DFT results

We ran vdW-DF-cx on Ba2LaCoO6 (barium lanthanum cobalt oxide) (space group Fm-3m) (remark: doubtful: it includes the strain energy of another functional's geometry) and found that its enthalpy of formation is -2.52 eV per atom.